Calculated properties

Compound & Space group & Theory & Distance to the next valence band [eV] \\
\hline
BaAu2(SO4)4 & C2/m & r2SCAN & 0.13 \\
Ra2NO6H3 & P-62m & r2SCAN & 0.44 \\